First-principles data

r2SCAN+rVV10 run on tetragonal ReF4(001) (space group I4/mmm, tetragonal) finished: ionization potential = 8.02 eV
r2SCANh run on orthorhombic LiGaAl3P3S2 (space group Cmc21, orthorhombic) finished: calculated least direct gap = 3.01 eV, calculated band gap with spin-orbit coupling = 2.96 eV, density = 2.58 g/cm³, energy above competing phases = 32 meV/atom
r2SCAN run on rhombohedral Ca2Ir3In (space group R-3m, rhombohedral) finished: volume = 19.2 Å³/atom
r2SCAN run on Zn3BeS4 (space group I-42m) finished: shear modulus = 42 GPa, Young's modulus = 108 GPa
Boltzmann equation in PET-OMat, on a structure that the potential relaxed and DFT didn't run on ZnV2O4 (space group Fd-3m), temperature: 300 finished: mean lattice thermal conductivity at 300 K by the Boltzmann equation in a learned potential = 17.64 W/(m K), lattice thermal conductivity in its best direction at 300 K by the Boltzmann equation in a learned potential = 17.64 W/(m K), lattice thermal conductivity in its worst direction at 300 K by the Boltzmann equation in a learned potential = 17.64 W/(m K), ratio of the best direction's lattice thermal conductivity to the worst's at 300 K by the Boltzmann equation in a learned potential = 1.00, mean lattice thermal conductivity with one isotope of each element at 300 K by the Boltzmann equation in a learned potential = 17.93 W/(m K), mean width of the phonons, as a share of their frequency, at 300 K by the Boltzmann equation in a learned potential = 1.34 %
r2SCAN run on monoclinic KAsS2 (space group C2/c, monoclinic) finished: electronic permittivity by r2SCAN = 5.17
r2SCAN run on tetragonal LaZn2Si2 (space group I4/mmm, tetragonal) finished: resistivity at 300 K of a square wire 8 nm wide in r2SCAN = 19.6 μΩ cm
HSE06 run on triclinic AgGaGe2AsP3 (space group P1, triclinic) finished: calculated least direct gap = 0.96 eV, calculated band gap with spin-orbit coupling = 0.88 eV
r2SCAN run on tetragonal Mg2Ga4Sn (space group I4/mmm, tetragonal) finished: formation energy = -0.10 eV/atom
r2SCAN run on RhGe (space group Pnma) finished: density = 9.65 g/cm³, energy above competing phases = -58 meV/atom, cohesive energy = 5.22 eV/atom, states at Fermi level = 0.46 per eV per atom [experiment: density 9.7 g/cm³ (orthorhombic)]
r2SCAN run on Cs8AlO4 (space group Ibam) finished: largest atomic moment = 0.02 μB, magnetisation = 0.01 T, size of the spin polarisation at Fermi level = 22 %
r2SCAN+rVV10 run on rhombohedral TiSeS(02-21) (space group R3m, rhombohedral) finished: surface energy = 0.72 J/m2
r2SCAN+U run on tetragonal Rb2CuOsO6 (space group I4/mmm, tetragonal), temperature: 300 finished: share of the heat-carrying phonons' scattering that is by four-phonon collisions at 300 K by the Boltzmann equation in r2SCAN+U = 13.4 %, free path beyond which half of the heat is carried at 300 K by the Boltzmann equation in r2SCAN+U = 10.6 nm
r2SCAN run on YTcRu (space group Cmcm) finished: formation energy = -0.27 eV/atom
r2SCAN with the gap of HSE06, with independent particles run on rhombohedral ordered LuInTe1.5Se0.5 (space group R3m, rhombohedral) finished: film's extinction coefficient k at 365 nm = 2.19, film's refractive index n at 365 nm = 4.24
rev-vdW-DF2 run on orthorhombic Li3ScMo2Rh6 (space group Immm, orthorhombic) finished: volume = 13.9 Å³/atom
revTPSS run on rhombohedral Y2Re3In (space group R-3m, rhombohedral) finished: formation energy = -0.10 eV/atom
r2SCAN run on orthorhombic Nb3CuB3 (space group Cmcm, orthorhombic) finished: magnetic moment = 0.00 μB/atom
r2SCAN+DMFT at 600 K run on orthorhombic SrLaRu2O6 (space group Pmn21, orthorhombic), double counting: following, bands: r2scan, kelvin: 600 finished: resistivity's change with a tenth of the assumed scattering rate = 33 %, paramagnet's electronic thermal conductivity at 600 K by DMFT = 4.6 W/(m K)
r2SCAN run on orthorhombic K2AgAlAs2 (space group Ibam, orthorhombic) finished: strongest infrared line = 259 cm⁻¹, strength of the strongest infrared line = 534 km/mol per formula unit, strength per volume of all the infrared lines = 8.21 km/mol per Å³, share of the strongest infrared line in the strength of all = 43 %, highest vibration at Γ, without the longitudinal shift = 344 cm⁻¹
G₀W₀@r2SCAN, before the exciton run on monoclinic GeSiB5 (space group C2, monoclinic) finished: calculated band gap by G0W0, before the exciton = 2.09 eV
r2SCAN run on RbBaSb (space group Pnma) finished: formation energy = -0.92 eV/atom
r2SCAN run on tetragonal AgInSi2As4 (space group I-4, tetragonal) finished: volume = 23.5 Å³/atom
Boltzmann equation in PET-MAD, on a structure that the potential relaxed and DFT didn't run on tetragonal KBe4AlAs2P2 (space group I-4m2, tetragonal), temperature: 300 finished: mean lattice thermal conductivity at 300 K by the Boltzmann equation in a learned potential = 5.70 W/(m K), lattice thermal conductivity in its best direction at 300 K by the Boltzmann equation in a learned potential = 7.76 W/(m K), lattice thermal conductivity in its worst direction at 300 K by the Boltzmann equation in a learned potential = 1.57 W/(m K), ratio of the best direction's lattice thermal conductivity to the worst's at 300 K by the Boltzmann equation in a learned potential = 4.93, mean lattice thermal conductivity with one isotope of each element at 300 K by the Boltzmann equation in a learned potential = 5.74 W/(m K), mean width of the phonons, as a share of their frequency, at 300 K by the Boltzmann equation in a learned potential = 4.82 %
HSE06 run on 3R-LaCuO2, temperature: 300 finished: lattice thermal conductivity along c at 300 K by the Boltzmann equation in HSE06 = 25.02 W/(m K)
a learned potential, on a structure that the potential relaxed and DFT didn't run on monoclinic Pd7Ga2O10 (space group C2/m, monoclinic) finished: volume by a learned potential, on a structure that it relaxed and DFT didn't = 11.57 Å³ per atom
r2SCAN+rVV10 run on alpha-Bi2Te3(0001) finished: surface energy = 0.15 J/m2
r2SCAN run on K7PuB48 (space group Pm-3m), wavelength: 555, thickness: 200 finished: least plasma energy over polarisations = 2.45 eV, ratio of the second-greatest to the greatest of the three principal plasma energies = 1, width of the clear window above the lowest plasmon = 0.00 eV, reflectance at 555 nm = 8 %, plasmonic quality −ε1/ε2 at 555 nm = 0.00, lightness L* = 37
HSE06 run on MoAs2Te2 (space group P3m1) finished: calculated band gap = 0.99 eV
r2SCAN+rVV10 run on Tl5VO5 (space group P1) finished: calculated band gap = 1.63 eV
r2SCAN run on ZnGa2GeN4 (space group I-4), (100) surface finished: surface energy = 2.77 J/m2
r2SCAN run on cubic Ho3S4 (space group I-43d, cubic) (remark: 4f moments left out) finished: magnetic moment = 0.00 μB/atom